tetragonal MgLa2 (#139) | HSE06 hybrid DFT | volume: 34.2 Å³ per atom
orthorhombic ZrCoSi (#62), -1.2% biaxial strain in the (010) plane | HSE06 hybrid DFT | density of states within about 0.4 eV of the Fermi level: 0.463 states/eV per atom | energy relative to the unstrained cell: 4.496 meV/atom | mean in-plane stress, positive in tension: -4.277 GPa